Crystal; Symmetry; System; Functional; Result
BeH2; P42/mnm, tetragonal; -; r2SCAN, harmonic; "lowest Γ-point optical phonon frequency (r2SCAN, negative if imaginary) 266 cm^-1; highest zone-centre mode frequency from r²SCAN, neglecting LO–TO splitting 1777 cm^-1; DFT (r2SCAN) frequency of the lowest-lying period-doubling lattice mode (imaginary taken as negative) 129 cm^-1; phonon ω_min (r2SCAN, negative if imaginary, else 0) 0 cm^-1; ω_max (r2SCAN) 1777 cm^-1; r²SCAN mean phonon frequency 911 cm^-1"
GeSbTe; P3m1, trigonal; temperature: 300, bands: hse06, carriers: electrons, doping: 19; phonons at Γ and the response to a field (r2SCAN+rVV10); "static relative permittivity supplied to AMSET 66.4; effective polar optical phonon energy ħω_po 16 meV"
Sr3PbO4; Pm-3m; (210) surface; r2SCAN; E_surf 0.76 J/m2
Nb12RhGe3; Fm-3; (211) surface; r2SCAN; E_surf 2.15 J/m2
Sr2AgO3; Immm, orthorhombic; -; r2SCAN; room-temperature resistivity 37.2 μΩ·cm
FeVO4; C2/m, monoclinic; -; HSE06, on the structure from r2SCAN+U; high-frequency relative permittivity 5.57
Ni6ZrO8; Fm-3m, cubic; -; HSE06; computed smallest direct band-gap energy Eg,dir 3.54 eV
MgSn2O5; P-1, triclinic; -; HSE06; mean atomic volume 11.8 A^3/atom
NaMgScSe3; R3m; (0001) surface; r2SCAN; E_surf 0.55 J/m2
LaZn3Si; I4mm, tetragonal; spin-orbit: if heavy; phonons alone in r2SCAN, at 300 K; "phonon contribution to the electrical resistivity at room temperature at the r2SCAN level, with any spin-orbit coupling (SOC) correction included 23.93 μΩ·cm; 300 K mean free path of conduction electrons 9.9 nm"
TlW3Re3Se8; R3, rhombohedral; -; HSE06; computed energy band gap 1.60 eV
VMo2Tc; Fm-3m, cubic; -; r2SCAN; enthalpy of formation -0.11 eV atom⁻¹
SnGe2O6; P42/mnm, tetragonal; -; r2SCAN; mean atomic volume 10.2 A^3/atom
MnPdO4; P21212; -; r2SCAN+U; mean atomic volume 9.8 A^3/atom
AgCu3O2; Cmce, orthorhombic; temperature: 600, bands: hse06, carriers: holes, doping: 19; AMSET without the carriers' screening of phonons (r2SCAN's bands fitted to HSE06's, with spin-orbit coupling); "S (AMSET, p = 10¹⁹ cm⁻³, T = 600 K) 407 μV/K; maximum p-type power factor at 600 K from AMSET 7.8 μW/(cm K²); (S²σ)_max for hole doping along the highest-PF axis (AMSET, T = 600 K) 9.3 μW/(cm K²); AMSET peak σS² along the most favorable axis divided by σS² along the least favorable axis at equal p-type doping and 600 K 1.3; dimensionless figure of merit at 600 K, optimized over hole concentration, for an assumed phonon thermal conductivity 0.28"
TlGeTe2; P21/c, monoclinic; temperature: 300; r2SCAN+rVV10; "phonon thermal conductivity κph in the direction where it is highest, from the Boltzmann equation with r2SCAN at room temperature 0.52 W/m-K; average lattice thermal conductivity κL at room temperature without isotope scattering (Boltzmann transport equation, r2SCAN) 0.40 W/m-K; four-phonon (4ph) share of scattering among the phonons responsible for heat transport at room temperature from the Peierls–Boltzmann equation in r2SCAN 12.9 %; Λ50 at room temperature (phonon BTE, r2SCAN) 11.0 nm; aa component of the lattice thermal conductivity tensor at room temperature (BTE with r2SCAN force constants) 0.52 W/m-K; lattice thermal conductivity along the b axis at room temperature (BTE, r2SCAN) 0.33 W/m-K"